First-principles data

- SrTaRuAs2 (I-4m2): r²SCAN shortest Ru–As bond length 2.57 angstrom, shortest Ta–As bond length 2.57 angstrom, shortest Sr–As bond length 3.29 angstrom
- Co3Mn5O16 (Cm): r2SCAN+U shortest Co–O bond length 1.84 angstrom, shortest Mn–O bond length 1.86 angstrom
- C14H9IN2 (P-1): r2SCAN+rVV10 shortest C–H bond length 1.08 angstrom, shortest C–N bond length 1.16 angstrom, shortest C–C distance 1.38 angstrom, shortest C–I bond length 2.10 angstrom
- AuBi2Te (R-3m): r2SCAN+rVV10 shortest Au–Bi bond length 2.90 angstrom, shortest Bi–Te bond length 3.24 angstrom
- Bi3HfNbO9 (P2_1): r²SCAN shortest Nb–O bond length 1.82 angstrom, shortest Hf–O bond length 1.97 angstrom, shortest Bi–O bond length 2.15 angstrom
- Ag5F8 (C2/m): r²SCAN shortest Ag–F bond length 2.05 angstrom
- La6FeCl11 (C2/m): r2SCAN+rVV10 shortest La–Fe bond length 2.40 angstrom, shortest La–Cl bond length 2.90 angstrom
- LiLaRuH6 (P3m1): r²SCAN shortest Ru–H bond length 1.70 angstrom, shortest Li–H bond length 2.00 angstrom, shortest La–H bond length 2.45 angstrom
- BaGeP (P2_1/m): r2SCAN+rVV10 shortest Ge–P bond length 2.22 angstrom, shortest Ba–P bond length 3.18 angstrom
- Rb2PmHoS4 (P2/m): r2SCAN+rVV10 shortest Ho–S bond length 2.75 angstrom, shortest Pm–S bond length 2.82 angstrom, shortest Rb–S bond length 3.28 angstrom
- Nb2MnCo9 (P4/mmm): r²SCAN shortest Co–Co distance 2.54 angstrom, shortest Mn–Co bond length 2.54 angstrom, shortest Nb–Co bond length 2.54 angstrom
- PuSe2I2 (P-1): r2SCAN+rVV10 shortest Se–Se distance 2.31 angstrom, shortest Pu–Se bond length 2.91 angstrom, shortest Pu–I bond length 3.10 angstrom
- FeCoRuAl (F-43m): r²SCAN shortest Co–Al bond length 2.53 angstrom, shortest Fe–Co bond length 2.53 angstrom, shortest Fe–Ru bond length 2.53 angstrom
- MgPd4Ga2 (Cc): r²SCAN shortest Pd–Ga bond length 2.47 angstrom, shortest Mg–Pd bond length 2.63 angstrom
- CsRbSiTeSe2 (C2/m): r2SCAN+rVV10 shortest Si–Se bond length 2.22 angstrom, shortest Si–Te bond length 2.46 angstrom, shortest Rb–Se bond length 3.41 angstrom, shortest Cs–Se bond length 3.61 angstrom
- Y5Al2Ge (I4/mcm): r²SCAN shortest Al–Al distance 2.73 angstrom, shortest Y–Al bond length 3.07 angstrom, shortest Y–Ge bond length 3.23 angstrom